DFT results

r2SCAN+U predicts that CuAl2O4 (P42/mcm) (remark: not an altermagnet, but too close in energy to one to be ranked) has a current spin polarization along the optimal direction of 0.00 %, a max. AM spin splitting of 0.00 eV and an avg. altermagnetic splitting ΔE_avg of 0.000 eV.
r²SCAN gives Ti4V7Al (P-3m1) a K0 of 125 GPa.
r²SCAN predicts that Cs7LiGe8 (Pa-3) has a net spin moment of 0.00 μB/atom.
r²SCAN gives Cu2GeMoO6 (P-1) an average volume per atom of 11.5 Å³ per atom.
r²SCAN predicts that Ca2NiAg (P2/m) has a mass per unit volume of 3.99 g/cm3, a decomposition energy (negative if stable) of 43 meV per atom, a cohesion energy of 3.09 eV/atom and a N(EF) of 0.60 per eV per atom.
r²SCAN gives NiTh3N2 (Cmcm) a mass per unit volume of 11.72 g/cm3, a decomposition energy (negative if stable) of 42 meV per atom, a cohesion energy of 6.58 eV/atom and a N(EF) of 0.67 per eV per atom.
r²SCAN gives Ta5Ni2C5 (I4/mmm) a mass per unit volume of 13.40 g/cm3, a decomposition energy (negative if stable) of 67 meV per atom, a cohesion energy of 7.80 eV/atom and a N(EF) of 0.49 per eV per atom.
r2SCAN+rVV10 predicts that CuWNO6 (P-1) has an average volume per atom of 12.0 Å³ per atom.